Compound  Symmetry  Theory  Result  experiment
BaSb₂B₂O₇  R32  r2SCAN shifted to the HSE06 gap  RI at 589 nm (polarization ⊥ c) 2.13; refractive index along the c axis at 589 nm 1.91  -
Rb₂CdBr₄ (rubidium cadmium bromide)  P2₁/m  r2SCAN+rVV10 shifted to the HSE06 gap  refractive index along the b axis at 589 nm 1.74; n(589 nm) for E ⊥ bc 1.75; refractive index along the c axis at 589 nm 1.76  -
K₃PaGe₂Te₆  C2/m  r2SCAN+rVV10 shifted to the HSE06 gap  n(589 nm, E ⊥ ab) 2.85; a-axis refractive index at 589 nm 4.08; refractive index along the b axis at 589 nm 4.08  -
Co₃S₄ (cobalt sulfide)  C2/m  r2SCAN shifted to the HSE06 gap  refractive index for 589 nm light polarised at an angle of 32° to the a-axis 4.08; n(589 nm) at 55° from the b axis 4.62; n(589 nm) at 37° from the b axis 6.38  -
C₁₆H₂₂O₁₀Pb₂  P1̄  r2SCAN shifted to the HSE06 gap+SOC  n(589 nm) at 47° from the b axis 1.67; refractive index for 589 nm light polarised at an angle of 25° to the a-axis 1.80; refractive index (589 nm, 34° from c) 1.82  -
C₈H₂₀N₁₄Ni  P1̄  r2SCAN+rVV10 shifted to the HSE06 gap  refractive index for 589 nm light polarised at an angle of 60° to the a-axis 1.64; refractive index (589 nm, 27° from c) 1.80; refractive index for 589 nm light polarised at an angle of 33° to the a-axis 2.13  -
NH₃SO₃  Pbca  r2SCAN+rVV10 shifted to the HSE06 gap  a-axis refractive index at 589 nm 1.61; refractive index along the b axis at 589 nm 1.61; refractive index along the c axis at 589 nm 1.62  refractive index = 1.553 (298 K)
Tl₄SiSe₄  C2/c  r2SCAN+rVV10 shifted to the HSE06 gap  a-axis refractive index at 589 nm 3.66; refractive index along the b axis at 589 nm 3.82; n(589 nm, E ⊥ ab) 3.93  -
TlSc(BO3)2  R-3  r2SCAN shifted to the HSE06 gap  RI at 589 nm (polarization ⊥ c) 2.02; refractive index along the c axis at 589 nm 1.91  -
C15H13N3  P21  r2SCAN+rVV10 shifted to the HSE06 gap  refractive index for 589 nm light polarised at an angle of 19° to the a-axis 1.75; refractive index along the b axis at 589 nm 1.89; refractive index (589 nm, 29° from c) 1.92  -
Hg(ClO₄)₂·6H₂O  P3̄m1  r2SCAN+rVV10 shifted to the HSE06 gap  RI at 589 nm (polarization ⊥ c) 1.59; refractive index along the c axis at 589 nm 1.57  Hg(ClO4)2(H2O)6 (phase not stated): refractive index = 1.511 (at 589 nm, in the basal plane), refractive index = 1.509 (at 589 nm, along c)
Cs₂KScAs₂ (cesium potassium scandium arsenide)  Ibam  r2SCAN+rVV10 shifted to the HSE06 gap  a-axis refractive index at 589 nm 2.67; refractive index along the b axis at 589 nm 2.79; refractive index along the c axis at 589 nm 3.03  -
C₈H₆CuN₈  C2/c  r2SCAN+rVV10 shifted to the HSE06 gap  refractive index for 589 nm light polarised at an angle of 46° to the a-axis 1.66; refractive index along the b axis at 589 nm 1.68; refractive index (589 nm, 42° from c) 1.81  -
C₈H₁₈N₁₀S₂  P1̄  r2SCAN+rVV10 shifted to the HSE06 gap  refractive index (589 nm, 34° from c) 1.63; n(589 nm) at 17° from the b axis 1.75; refractive index for 589 nm light polarised at an angle of 37° to the a-axis 2.16  -
AgCd₂AlSe₄ (silver cadmium aluminum selenide)  I4̄2m  r2SCAN+rVV10 shifted to the HSE06 gap  RI at 589 nm (polarization ⊥ c) 2.76; refractive index along the c axis at 589 nm 2.69  -
C₆H₁₀Cl₄CuN₈  P2₁/c  r2SCAN+rVV10 shifted to the HSE06 gap  refractive index (589 nm, 9° from c) 1.68; n (λ = 589 nm, E nearly ⊥ bc) 1.76; refractive index along the b axis at 589 nm 1.84  -
CaMnO2  P21/m  r2SCAN+U shifted to the HSE06 gap  n(589 nm) for E ⊥ bc 1.98; refractive index (589 nm, 4° from c) 1.98; n(589 nm) at 4° from the b axis 1.99  -
C₆H₅OF  P2₁  r2SCAN+rVV10 shifted to the HSE06 gap  refractive index (589 nm, 24° from c) 1.64; refractive index along the b axis at 589 nm 1.76; refractive index for 589 nm light polarised at an angle of 41° to the a-axis 1.95  -
Sr₂OI₂  Ibam  r2SCAN+rVV10 shifted to the HSE06 gap  a-axis refractive index at 589 nm 1.99; refractive index along the b axis at 589 nm 2.01; refractive index along the c axis at 589 nm 1.99  -
Cs₂NbOCl₅  I4mm  r2SCAN+rVV10 shifted to the HSE06 gap  RI at 589 nm (polarization ⊥ c) 1.87; refractive index along the c axis at 589 nm 1.82  -
Sr₂Bi₂O₂Te₃  C2/m  r2SCAN shifted to the HSE06 gap+SOC  refractive index along the b axis at 589 nm 4.32; refractive index (589 nm, 23° from c) 2.82; refractive index for 589 nm light polarised at an angle of 54° to the a-axis 5.14  -
Er₃CuSnS₇ (erbium copper tin sulfide)  P6₃  r2SCAN shifted to the HSE06 gap  RI at 589 nm (polarization ⊥ c) 2.79; refractive index along the c axis at 589 nm 2.77  -
RbEuCl₃ (rubidium europium chloride)  R3c  r2SCAN+rVV10 shifted to the HSE06 gap  RI at 589 nm (polarization ⊥ c) 1.66; refractive index along the c axis at 589 nm 1.65  -
Ba₁₀N₅Cl₄F  R3̄m  r2SCAN+rVV10 shifted to the HSE06 gap  RI at 589 nm (polarization ⊥ c) 2.37; refractive index along the c axis at 589 nm 2.35  -
C₁₈H₁₀N₄O₄Zn  P1̄  r2SCAN+rVV10 shifted to the HSE06 gap  n(589 nm) at 40° from the b axis 1.62; refractive index for 589 nm light polarised at an angle of 34° to the a-axis 2.01; refractive index (589 nm, 26° from c) 2.12  -
β-Mn2V2O7  C2/m  r2SCAN+U shifted to the HSE06 gap  n(589 nm) for E ⊥ bc 2.49; refractive index along the b axis at 589 nm 2.84; refractive index along the c axis at 589 nm 2.92  -
Al₂TeO₆  P321  r2SCAN shifted to the HSE06 gap  RI at 589 nm (polarization ⊥ c) 1.88; refractive index along the c axis at 589 nm 1.82  -
Sr₂Mn₂O₅ (strontium manganese oxide)  Cmmm  r2SCAN+U shifted to the HSE06 gap  a-axis refractive index at 589 nm 2.34; refractive index along the b axis at 589 nm 2.48; refractive index along the c axis at 589 nm 2.24  -
FeAlO(PO4)  P21/c  r2SCAN+U shifted to the HSE06 gap  refractive index for 589 nm light polarised at an angle of 27° to the a-axis 1.61; refractive index along the b axis at 589 nm 1.63; refractive index (589 nm, 35° from c) 1.64  -
CsNa2CrH6  Pnnm  r2SCAN shifted to the HSE06 gap  a-axis refractive index at 589 nm 1.81; refractive index along the b axis at 589 nm 1.81; refractive index along the c axis at 589 nm 1.80  -
BaCuScS3  Cmcm  r2SCAN shifted to the HSE06 gap  a-axis refractive index at 589 nm 2.83; refractive index along the b axis at 589 nm 2.65; refractive index along the c axis at 589 nm 2.84  -
CsYMnSe₃ (cesium yttrium manganese selenide)  Cmcm  r2SCAN+rVV10 shifted to the HSE06 gap  a-axis refractive index at 589 nm 2.44; refractive index along the b axis at 589 nm 2.25; refractive index along the c axis at 589 nm 2.49  -